Simulation summary

Crystal & Space group & Theory & Average volume per atom [A^3/atom] \\
\hline
LaPt & P6$_3$/mmc & r2SCAN & 26.6 \\
Mg$_2$Ti$_6$C$_7$ & Fm$\bar{3}$m & r2SCAN & 11.2 \\
InSe & Pnnm & r2SCAN+rVV10 & 26.3 \\
BaSi4O9 & P321 & r2SCAN & 11.7 \\
KCu$_4$As$_2$ & R$\bar{3}$m & r2SCAN & 17.8 \\
Si3As4 & P-43m & HSE06 & 21.5 \\
La$_4$MgSb$_5$ & I4/m & r2SCAN & 34.1 \\
FeV$_2$N$_3$ & P$\bar{6}$m2 & r2SCAN & 8.5 \\
Y$_4$As$_2$Se$_3$ & C2/m & r2SCAN & 27.1 \\
ordered Sb$_2$Se$_{2.25}$S$_{0.75}$ & P$\bar{1}$ & HSE06+D3 & 25.1 \\
Sr$_7$Bi$_8$O$_{24}$ & P1 & SCAN & 15.5 \\
AgS & Pbca & r2SCAN+rVV10 & 19.7 \\
Ti5Cu4 & I4/mmm & r2SCAN & 14.4 \\
L12 NiAu$_3$ & Pm$\bar{3}$m & r2SCAN & 15.8 \\
SbPO$_4$ & P2$_1$/m & HSE06 & 14.6 \\
Tl$_3$SbTeS$_2$ & Cm & r2SCAN+rVV10 & 30.1 \\